First-principles data

Formula; Symmetry; System; Theory; Result
Co2NiCuAl4; Amm2; neutral Cu vacancy, 32-atom cell; DFT-r2SCAN; DOS within ~0.4 eV of EF 0.460 states/eV per atom
Zr2AuB2; Cmmm, no. 65; -; DFT-r2SCAN; calculated band gap 0.00 eV